| crystal | space group | method | result |
|---|---|---|---|
| CuCo2Al3 | P4/mmm, No. 123 | MS-B86bl | density of states within about 0.2 eV of the Fermi energy 0.371 states/eV per atom |
| PdIn2 | I4/mcm | r²SCAN+rVV10 | volume per atom 20.3 Å3/atom |